Simulation summary

DD-PBE0 on HSE06 geometries gives C on N's site next to C on N's site in h-BN (space group P63/mmc) (at the measured lattice, charge -1, spin 1/2, about C2v symmetry) a total boron spin population of 0.17 electrons, a total carbon spin population of 0.67 electrons and a total nitrogen spin population of 0.16 electrons.